Calculated properties

VBaOF4 [Fdd2] was studied in r2SCAN+U, where its paramagnetic Curie–Weiss temperature equals 1.8 K.

indium uranium bromide (In3UBr6) [P2_1/c] was studied in r2SCAN+U, where its magnetic moment per atom equals 0.30 Bohr magnetons per atom.

Within DFT (r2SCAN), Pd8Ag [I4/mmm] is found to have a mean atoms-in-molecules (AIM) basin volume for Pd of 15.2 Å³ and a mean atoms-in-molecules (AIM) basin volume for Ag of 14.7 Å³.

mercury tin chloride (HgSnCl4) [C2/c] was studied in r2SCAN+rVV10 shifted to the HSE06 gap, where its threshold energy for direct absorption of 1 per micrometer equals 3.59 eV, its computed E_onset − Eg equals 0.18 eV, its threshold energy for direct absorption of 10 per micrometer equals 3.91 eV, its direct absorption coefficient at 589 nm equals 0.00 per μm and its limiting efficiency of a 0.5-micrometre-thick solar cell based on the direct absorption spectrum equals 0.9 %.

Within DFT (r2SCAN), Ta12O33As [C2] is found to have an average volume per atom of 13.7 Å³/atom.

Within DFT (r2SCAN), intermetallic MoMnCo4 [F-43m] is found to have a real permittivity ε′ at 633 nm of 4.3 and an optical dielectric constant (imaginary part, 633 nm) of 29.

Within r2SCAN shifted to the HSE06 gap + SOC, strontium bismuth tantalum oxide (Sr2BiTaO6) [P4mm] is found to have an ordinary-ray index of refraction at a wavelength of 589 nm of 2.19 and an index of refraction for c-polarized light (589 nm) of 2.83.

Within DFT (r2SCAN), yttrium gallium sulfide (Y4GaS2) [Cmcm] is found to have a C11 of 125 GPa, a C12 of 63.2 GPa, a C13 of 40.6 GPa, a C22 of 117 GPa, a C23 of 56.5 GPa and a C33 of 138 GPa.

Co2V2O11Se2 [P2_1/m] was studied in r2SCAN+U, where its principal EFG component Vzz at the Co site equals 9.23 ×10²¹ V/m², its EFG asymmetry parameter η at the Co site equals 0.61, its magnitude of the Co quadrupole coupling constant equals 93.7 MHz, its highest Co NQR frequency equals 19.3 MHz, its principal EFG component Vzz at the V site equals 3.75 ×10²¹ V/m² and its EFG asymmetry parameter η at the V site equals 0.99.

intermetallic LaYNi4In2 [Pmm2] was studied in DFT (r2SCAN), where its DOS at EF equals 0.47 per eV per atom.

intermetallic LaCu2Zn [R-3m] was studied in DFT (r2SCAN), where its ρλ product along the least favorable axis equals 23.3 ×10⁻¹⁶ Ω m².

Within r2SCAN+rVV10, CsRbHI3 [Cmcm] is found to have a n(I 5p) per atom summed over filled states of 5.5 and an occupied I 5p band center relative to the valence band maximum of -0.93 eV.

Within r2SCAN + SOC, KNbP2O8 [C2/c] is found to have a r2SCAN Eg w/ SOC of 3.26 eV.

Within DFT (r2SCAN), intermetallic Ca3Pt4Cd8 [Fm-3m] is found to have a L* (CIELAB colour) of 83, a color coordinate a* of -1, a b* of 16 and a C* (CIELAB color) of 16.

Within hybrid DFT (HSE06), GaKAs2O7 [P-1] is found to have a computed band gap of 5.06 eV.

Within DFT (r2SCAN), SrYPt2Ga2 [P-3m1] is found to have a L* (CIELAB colour) of 80, a color coordinate a* of 1, a b* of 16 and a C* (CIELAB color) of 16.

Within DFT (r2SCAN), intermetallic ScPt2Zn4 [P4_2/mnm] is found to have an interband contribution to ε2 at 0.5 eV of 70, an interband contribution to ε2 at 0.75 eV of 52, an interband contribution to ε2 at 1 eV of 38, an interband contribution to ε2 at 1.25 eV of 28, an interband contribution to ε2 at 1.5 eV of 23 and an interband contribution to ε2 at 2 eV of 16.

Within DFT (r2SCAN), intermetallic MgAg4Zn5 [P4/mmm] is found to have a DOS at EF of 0.23 per eV per atom.

Sr8AsN4 [C2/m] was studied in r2SCAN+rVV10, where its C11 equals 74.6 GPa, its C12 equals 28.3 GPa, its C13 equals 15.2 GPa, its C22 equals 73.8 GPa, its C23 equals 14.1 GPa and its C33 equals 56.4 GPa.

Within r2SCAN+rVV10, CeSe2Br2 [P-1] is found to have a m*_DOS (electrons) of 32 m0, a CB effective density of states at 300 K of 4.5e+21 per cm³, a ΔE to next CB of 0.07 eV, a mh* of 7.5 m0, a hole effective mass parallel to the layers of 11 m0 and a mdh* of 7.5 m0.

CoRhPd4 [C2/m] was studied in DFT (r2SCAN), where its m(Co) equals 2.30 μB and its m(Rh) equals 1.28 μB.

indium gallium telluride (InGa2Te4) [I-42m] was studied in r2SCAN+rVV10, where its ρλ product along the least favorable axis equals 83.3 ×10⁻¹⁶ Ω m².

Within r2SCAN+rVV10 shifted to the HSE06 gap, HgBrF5 [C2/c] is found to have a n (λ = 589 nm, E at 30° to a) of 1.62, a refractive index at 589 nm for light polarized along b of 1.96 and a refractive index (589 nm, 34° from c) of 2.08.

Within DFT (r2SCAN), intermetallic NbWFe4 [F-43m] is found to have a principal EFG component Vzz at the Nb site of 0.00 ×10²¹ V/m², a principal EFG component Vzz at the W site of 0.00 ×10²¹ V/m², a principal EFG component Vzz at the Fe site of -3.56 ×10²¹ V/m² and an EFG asymmetry parameter η at the Fe site of 0.00.

C12H8Cl3NO2S [P-1] was studied in r2SCAN+rVV10 shifted to the HSE06 gap, where its threshold energy for direct absorption of 1 per micrometer equals 4.74 eV, its computed E_onset − Eg equals 0.01 eV, its threshold energy for direct absorption of 10 per micrometer equals 4.88 eV, its direct absorption coefficient at 589 nm equals 0.00 per μm and its limiting efficiency of a 0.5-micrometre-thick solar cell based on the direct absorption spectrum equals 0.0 %.

Fe2As3 [R-3c] was studied in DFT (r2SCAN), where its average net Bader charge per Fe atom equals 0.39 e and its average net Bader charge per As atom equals -0.26 e.

MnRbSbI6 [P312] was studied in r2SCAN+U+rVV10, where its formation energy equals -0.80 eV/atom.

intermetallic Sc2IrPt [Fm-3m] was studied in DFT (r2SCAN), where its bare plasma frequency ωpl equals 6.59 eV, its root mean square (RMS) electron velocity on the Fermi surface equals 7.49 ×10⁵ m/s and its figure of merit ρ0λ equals 8.94 ×10⁻¹⁶ Ω m².

Within DFT (r2SCAN), thallium lutetium copper sulfide (TlLu2CuS4) [Cmcm] is found to have a minimum Cu–S interatomic distance of 2.31 Å, a minimum Lu–S interatomic distance of 2.65 Å and a minimum Tl–S interatomic distance of 3.09 Å.

SnCdCu2Se2S2 [Fmm2] was studied in DFT (r2SCAN), where its hole effective mass along [010] equals 0.76 m0, its m*h,∥c equals 1.1 m0 and its mh* (∥ a) equals 1.6 m0.

Within hybrid DFT (HSE06), MnH2Br6 [C2/c] is found to have a computed band gap of 0.78 eV.

Within r2SCAN+U, CsTl2UCl6 [R3] is found to have a principal EFG component Vzz at the Cs site of 3.92 ×10²¹ V/m², an EFG asymmetry parameter η at the Cs site of 0.00, a magnitude of the Cs quadrupole coupling constant of 0.325 MHz and a highest Cs NQR frequency of 0.070 MHz.